Calculated properties

## GaN, Mn_Ga–As_N pair, charge +1, spin 3/2, about Cs symmetry, nucleus: Ga with 4 N at 1.93 to 1.95 Å, 3.29 Å from the atom with the most spin, mean of 2 alike
HSE06 results
remark: the sign means little, as η is near 1
CQ(⁶⁹Ga): 6.22 MHz
η: 0.91